half-Heusler PtMgSb, biaxially strained by +1% in the (110) plane, cell otherwise fixed; PET-OMat-S (machine-learned potential); strain energy: 2.431 meV per atom; avg. in-plane stress (+ = tension): 1.775 GPa
hexagonal Sn3Ni2 (space group P6_3/mmc); DFT-HSE06; electronic density of states near the Fermi level (within about 0.2 eV): 0.258 states/eV per atom
RuPSe (space group P21/c), at 6 GPa; DFT-PBEsol; volume per atom: 15.5 Å^3/atom
orthorhombic Mo3V2 (space group Fmmm); DFT (LDA); electronic density of states near the Fermi level (within about 0.4 eV): 0.661 states/eV per atom
tetragonal Al2Ir3Mo (space group P4/mmm); vdW-DF-cx; electronic density of states near the Fermi level (within about 0.4 eV): 0.349 states/eV per atom
rhombohedral Al3FeTaZr (space group R3m); EAM (force field) (remark: doubtful: it relaxed to a cell whose proportions differ from the given one's by over 8%); C44: 40.12 GPa; Poisson's ratio (Voigt–Reuss–Hill average): 0.350; longitudinal sound velocity v_l (polycrystalline): 5.340 km/s; S-wave velocity of the polycrystalline material: 2.565 km/s; Θ_D (elastic): 337.4 K
La7Al (space group Fm-3m); mBEEF; calculated energy gap: 0.00 eV
β-elemental tin; LDA+SOC; electronic density of states near the Fermi level (within about 0.2 eV): 0.459 states/eV per atom; average v_F: 12.65 10⁵ m/s
monoclinic ZrHfS2Te2 (space group Cm), biaxial ε_∥ = +2%, (100) plane; HISS; calculated energy gap: 0.86 eV
tetragonal Cu2Pt3W (space group P4/mmm); rVV10; volume per atom: 14.9 Å^3/atom
ScGa3N3As (space group P3m1); M06-SX; calculated energy gap: 0.00 eV
trigonal Ti2CN (space group P3m1); optB88-vdW (remark: doubtful: it includes the strain energy of another functional's geometry); formation energy: -1.54 eV per atom
Nb3Ti2Mo4 (space group P-3m1); HSE12 (remark: doubtful); electronic density of states near the Fermi level (within about 0.2 eV): 0.769 states/eV per atom
tetragonal strontium metatantalate (SrTa2O6) (space group P4/mmm); GW (G0W0@r2SCAN); calculated minimum direct energy gap: 4.286 eV; vs experimental value: SrTa2O6 (orthorhombic, Pnma): band gap = 4.4 eV
trigonal GeSn3S7Se (space group P3m1); rVV10; formation energy: -0.39 eV per atom
AlB2-type VB2 (space group P6/mmm); DFT-r2SCAN; phonon contribution to the basal-plane electrical resistivity at room temperature: 9.206 μΩ·cm; e-ph resistivity at room temperature (I ∥ c): 6.439 μΩ·cm; dimensionless electron–phonon coupling λ_el-ph: 0.315; electron MFP at room temperature: 9.503 nm; vs experimental value: resistivity = 13 μΩ cm
triclinic CaKI2Br (space group P1); TASK; calculated minimum direct energy gap: 6.335 eV
Ba5SrO2S4 (space group C2/m); DFT-PBEsol; longitudinal sound velocity v_l (polycrystalline): 4.218 km/s; S-wave velocity of the polycrystalline material: 2.259 km/s; Θ_D (elastic): 251.0 K
InGa5ScP7 (space group R3m); DFT-PBEsol; volume per atom: 21.6 Å^3/atom
tetragonal aluminium thiophosphate (AlPS4) (space group I-4); PET-OMAD-S (machine-learned potential); formation energy: -0.58 eV per atom
orthorhombic Ni3CuPr2B4 (space group C222); DFT-PBEsol; electronic density of states near the Fermi level (within about 0.2 eV): 1.872 states/eV per atom; electron spin polarization in an energy window around E_F: 63.63 %; maximum local spin moment: 1.875 Bohr magnetons
tetragonal silicon(IV) sulfide, +2.25% strain applied along the [110] axis; HSE12s; calculated minimum direct energy gap: 4.478 eV
tetragonal Pt2NbZn (space group P4/mmm); DFT-PBEsol; calculated energy gap: 0.00 eV
Ta5Nb2 (space group R-3m); DFT-HSE06; volume per atom: 18.0 Å^3/atom